Compound; Space group; System; Theory; Remark; Result
the gas-phase dissociation MnH(CO)4 → MnH(CO)3 + CO; -; -; CCSD(T)//ωB97X-D3(BJ); "not checked against measurements; some of this molecule's thresholds have a large triples correction; a ground state's spin is unsure; spin-contaminated"; D_0 1.86 eV
partially Cl-substituted Ge(100)-(2×1) with one OH and one H per dimer and all OH on the same side of the row, 2.3 OH nm⁻² exchanged for Cl; -; surface unit cell of 1.28 nm²; HSE06//r2SCAN+rVV10; r2SCAN+rVV10 missed its lab check on level shifts; shift of the vacuum level from the unmodified surface, relative to the potential deep in the slab 0.68 eV
gas-phase protolysis TiCpCl2F + HF → TiCpClF2 + HCl; -; -; transition-state theory with Eckart tunneling on ωB97M-V//ωB97X-D3(BJ); this method missed its lab check on rates; "log10 of the high-pressure-limit rate constant (cm³ molecule⁻¹ s⁻¹) at 100 °C -17.6; log10 of the high-pressure-limit rate constant (cm³ molecule⁻¹ s⁻¹) at 200 °C -16.7; log10 of the high-pressure-limit rate constant (cm³ molecule⁻¹ s⁻¹) at 300 °C -16.1; log10 of the high-pressure-limit rate constant (cm³ molecule⁻¹ s⁻¹) at 400 °C -15.7"
[TiF(OH)4]2− in water; -; tbp, doublet; B3LYP-D4/C-PCM with 12 explicit outer waters; -; "mean Ti–F bond distance 2.054 Å; average titanium–hydroxide bond distance 1.989 Å; number of solute–outer water hydrogen bonds with the solute as donor 2; number of H-bonds accepted by the solute from the outer waters 9"
OH⁻ attack on a Cd(OH)(H2O)2-TeH cluster representing CdTe with Cd–Te bond rupture in aqueous medium; -; reactants plus 3 explicit H2O, etchant conc. 1 M, hydrolysis route; ωB97M-V/SMD//B3LYP-D4; "this method missed its lab check; the metal has fewer neighbors than in many solids, so may react far more easily than its film; the metal may hold too few waters; ωB97M-V's barriers on metals are below measured ones"; "free energy of activation ΔG_act (25 °C, max. rise from reactants or any prior minimum) 56.0 kJ/mol; base-10 logarithm of the per-bond Eyring rate in s⁻¹ at 25 °C and an etchant concentration of 1 mol L⁻¹ 3.0"
α-cristobalite SiO2(101) with 2.4 OSiMe3 and 2.4 OH per nm²; -; band of the symmetric C-H stretch of CH3 bonded to Si (2 modes per cell) at the reacting site before the step O-H* + SiMe3(NMe2) → O-SiMe3* + HNMe2, 1.6 nm² cell; r2SCAN+rVV10; "such values missed their lab check in r2SCAN+rVV10; one of several forms of this termination"; "intensity-weighted ⟨ν̃_harm⟩ 3015 1/cm; anharmonic wavenumber estimated from a Morse potential 2889 1/cm; harmonic frequency with H replaced by D 2167 1/cm"
Al1 Ir1; #221; free-standing 5.08 nm thick (110) film, number of atomic layers: 24, T: 300 K, transport axis: [1-10]; r²SCAN; not checked against measurements; "ballistic conductance per unit width at E − EF = -0.2 eV 15.6 G₀/nm; ballistic conductance per unit width at E − EF = -0.1 eV 16.7 G₀/nm; ballistic conductance per unit width at E − EF = +0.1 eV 17.3 G₀/nm; ballistic conductance per unit width at E − EF = +0.2 eV 20.1 G₀/nm"
gas-phase dissociative ionization e⁻ + ZrH(iPr)3 → ZrH(iPr)2 + iPr⁺ + 2 e⁻; -; -; B2GP-PLYP-D3(BJ)//ωB97X-D3(BJ); not checked against measurements; thermochemical threshold Eth(0 K) 10.15 eV